DFT results

formula  theory  remark  computed band-gap energy [eV]
monoclinic aluminum molybdate  PBE+D3  D3 may have made this false  3.81